Measurements on CdS (P63mc) at ambient pressure find a hole mass of 0.8 m_e (300 K). According to DFT (PBEsol), wurtzite cadmium monosulfide [P63mc, no. 186] (at 4 GPa) has a directional harmonic mean hole mass ⟨1/m_h*⟩⁻¹ of 0.329 m_0.
At the DFT (PBEsol) level, hcp Sc [P63/mmc] shows a DOS near E_F (about ±0.2 eV) of 1.935 states/eV per atom, a Fermi-surface average of v_F of 2.365 10⁵ m/s, a Drude ħω_p (rms average over x, y and z) of 3.940 eV, a Drude ħω_p (ab-plane component) of 3.214 eV, a free-carrier plasma energy in the c direction of 5.091 eV and a directionally averaged resistivity–mean free path product of 8.703 10⁻¹⁶ Ω m².